## Cu2Al [P-3m1], (10-10) surface, 10.7 Å film
PBEsol+D3(BJ) results
computed energy band gap: 0.00 eV

## Ru5Pt2 [Immm], (010) surface, 7.6 Å film
HSE06 hybrid DFT results
computed energy band gap: 0.00 eV

## KCaBrI2 [P21/m], (010) surface, 4.6 Å film
HSE03 results
computed energy band gap: 4.88 eV

## PtCu3 [I4/mmm], (100) surface, 5.6 Å film
HSE06 hybrid DFT results
computed energy band gap: 0.00 eV
experimental value: bulk PtCu3 (disordered fcc (A1), Fm-3m): band gap 0 eV (metallic, no gap)

## SnGa6 (101) [P4/nbm, tetragonal], slab thickness = 9.4 Å
HSE03 results
computed energy band gap: 0.00 eV

## ZnIr5W4 [P4/mmm, tetragonal]
HSE06 hybrid DFT results
computed energy band gap: 0.00 eV

## IrKCs2F6 (110) [Fm-3m, cubic], slab thickness = 9.6 Å
HISS results
computed energy band gap: 4.37 eV

## Ti2N2S (010) [Cmc2_1, orthorhombic], slab thickness = 5.9 Å
optPBE-vdW results
computed energy band gap: 1.49 eV

## Zr4S7Se [Cm], sheet, 1 layer
evGW0@r²SCAN results
computed energy band gap: 2.70 eV

## AlW, slab model of the (001) surface, approx. thickness: 12 Å, orientation: {100} (parent cubic basis), substitution: Si for outermost Al
HSE06 hybrid DFT results
computed energy band gap: 0.00 eV

## Ni6Fe6CoMn3 [I4mm, tetragonal]
HSE03 results
computed energy band gap: 0.00 eV

## Hf3Pt2NiAl3 [P-62m], (10-10) surface, 12.2 Å film
r2SCAN meta-GGA results
computed energy band gap: 0.00 eV

## Cd2Gd (11-20) [P6/mmm, hexagonal], slab thickness = 9.8 Å
r2SCAN meta-GGA results
computed energy band gap: 0.00 eV

## AgPt5Mg6 (001) [P2/m, monoclinic], slab thickness = 6.8 Å
HISS results
computed energy band gap: 0.00 eV

## Co2AgCu2Al5 [Cm], (010) surface, 8.0 Å film
HSE06 hybrid DFT results
computed energy band gap: 0.00 eV

## Sn3NiPt2La3 (10-10) [P-62m, hexagonal], slab thickness = 6.6 Å
HSE06 hybrid DFT results
computed energy band gap: 0.00 eV

## Ca2Sb2O2Se3 [C2/m, monoclinic]
WC results
remark: doubtful: the gap is so narrow that the bands may be crossed or inverted
computed energy band gap: 0.06 eV

## ordered MoS0.5Se1.5 [Pmc2_1, orthorhombic]
r²SCAN+D3(BJ) results
computed energy band gap: 0.94 eV

## RbNiBr3 [P63/mmc], (10-10) surface, 18.8 Å film
r²SCAN+rVV10 results
remark: not the ground state
computed energy band gap: 1.70 eV

## Al3Cu2NiHfSc2 [Amm2, orthorhombic]
mBEEF results
computed energy band gap: 0.00 eV

## V3C [Pmmn, orthorhombic]
r²SCAN+D3(BJ) results
computed energy band gap: 0.00 eV

## Pd2Mg (001) [Pnma, orthorhombic], slab thickness = 4.1 Å
HSE06 hybrid DFT results
computed energy band gap: 0.00 eV

## TiZrHf2N4 (11-20) [P3m1, trigonal], slab thickness = 6.2 Å
SOGGA results
computed energy band gap: 0.00 eV

## orthorhombic CoSe2
DFT-LDA results
computed energy band gap: 0.00 eV
experimental value: CoSe2 (pyrite, Pa-3): band gap 0 eV (a metal, no gap)

## Ga3PtLa (100) [I4mm, tetragonal], slab thickness = 4.3 Å
HSE06 hybrid DFT results
computed energy band gap: 0.00 eV

## Na5HCl4 [I4/mmm, tetragonal]
HISS results
computed energy band gap: 5.23 eV

## Sc5SiS4 [I4/m], (110) surface, 17.5 Å film
HSE12s results
computed energy band gap: 0.00 eV

## ZnMg3Ca (010) [P2_1/m, monoclinic], slab thickness = 4.3 Å
GGA-PBEsol results
computed energy band gap: 0.00 eV

## Zr3HfSb2P2 [P3m1, trigonal]
SG4 results
computed energy band gap: 0.00 eV

## Cr2Ti2C3N (11-20) [R-3m, rhombohedral], slab thickness = 4.4 Å
HSE06 hybrid DFT results
computed energy band gap: 0.00 eV

## InPd2Gd (110) [Fm-3m, cubic], slab thickness = 7.1 Å
HISS results
computed energy band gap: 0.00 eV

## Al4Ag (101) [I4/mmm, tetragonal], slab thickness = 11.4 Å
GGA-PBEsol results
computed energy band gap: 0.00 eV